B3LYP-D4/C-PCM predicts that the transition state in the aqueous oxidation of the Ge-Si bond of GeH3-SiH3 (a cluster model of SiGe) by H2SO5 (3 further explicit waters, etchant at 1 mol/L, its parts already together, one-step oxidation; at this point: Ge-O forms, Si-O forms, Ge-Si breaks, O-O breaks and 2 H transfers) has an internuclear distance of the scissile Ge–Si bond to the leaving group of 2.489 Å, a modulus of the imaginary frequency ωi of 551 cm^-1, a forming Ge–O bond distance of 2.688 Å and an angle of the bond being formed to the leaving-group bond of 42 deg.

B3LYP-D4/C-PCM gives TS2 for H3PO4-assisted Ge–Si hydrolysis of GeH(OH)2-SiH3 (SiGe cluster model) in water (3 further explicit waters, etchant at 1 mol/L, direct path with no adduct; at this point: 2 H transfers) an internuclear distance of the scissile Ge–Si bond to the leaving group of 5.005 Å and a modulus of the imaginary frequency ωi of 1078 cm^-1.

B3LYP-D4/C-PCM predicts that the intermediate in the aqueous oxidation of the Ge-Si bond of GeH2(OH)-SiH3 (a cluster model of SiGe) by peracetic acid with HF (3 further explicit waters, etchant at 1 mol/L, its parts already together, multistep oxidation; at this point: with the bond whole) has an internuclear distance of the scissile Ge–Si bond to the leaving group of 2.400 Å.

B3LYP-D4/C-PCM predicts that the third transition state in the aqueous cleavage of the Ge-Si bond of Ge(SiH3)(OH)2-SiH3 (a cluster model of SiGe) by water (4 further explicit waters, in pure water, associative path; at this point: H transfer) has an internuclear distance of the scissile Ge–Si bond to the leaving group of 4.252 Å and a modulus of the imaginary frequency ωi of 1057 cm^-1.